Simulation summary

An In atom (bonded to 5 O at 2.09 to 2.24 Å) in amorphous InGaZnO4 (defect-free, quenched sample 7) was studied in r2SCAN with semicore states (remark: such values missed their lab check, which had only other elements; a learned potential made the glass), where its nuclear quadrupole interaction constant C_Q(¹¹⁵In) equals -173 MHz.